Calculated properties

MgCs3I5 (space group I4/mcm, No. 140), (111)-oriented surface | r²SCAN+rVV10 | surface energy: 0.23 J/m2
ordered Hf0.5Zr0.5O2 (space group P-4m2, No. 115), (001)-oriented surface | DFT-r2SCAN | surface energy: 1.39 J/m2
ordered MgTe0.5S0.5 (space group I-42d, No. 122), (110)-oriented surface | DFT-r2SCAN | surface energy: 0.49 J/m2
Mn2ZnC (space group P63/mmc), (10-10) surface | DFT-r2SCAN | surface energy: 1.53 J/m2
BeAg24Ca7F48 (space group Cm, No. 8), (001)-oriented surface | DFT-r2SCAN (remark: may be polar) | surface energy: 0.33 J/m2
ordered In0.75Al1.25O3 (space group Ia-3d, No. 230), (100)-oriented surface | DFT-r2SCAN | surface energy: 1.73 J/m2